According to r2SCAN+rVV10, 4H-SiC(000-1):H (1 ML H on the top C layer) after substitution of 6.1 H nm⁻² by Cl (cell area 0.98 nm²) (remark: from a provisional projection; on the hexagonally stacked one of this polytype's two terraces) has an initial-state average ICOHP of the back bonds to Si left unbroken, for surface C that gains 1 added Cl neighbors of -7.27 eV and a mean ICOHP of the intact C–Si back bonds after modification, for surface C bonded to 1 added Cl of -7.18 eV.